Calculated properties

1. gaseous CF3CF=CH2⁺, doublet, cation of: 2,3,3,3-tetrafluoropropene: ωB97X-D3(BJ) lowest Hirshfeld spin population on one C atom that bears no H 0.01, highest Hirshfeld spin population on one C atom that bears no H 0.30, lowest Hirshfeld spin population on one F atom 0.01, highest Hirshfeld spin population on one F atom 0.12
2. gaseous (CF3)2C=CH2⁺, doublet, cation of: hexafluoroisobutene: ωB97X-D3(BJ) lowest Hirshfeld spin population on one C atom that bears no H 0.02, highest Hirshfeld spin population on one C atom that bears no H 0.39, lowest Hirshfeld spin population on one F atom 0.00, highest Hirshfeld spin population on one F atom 0.05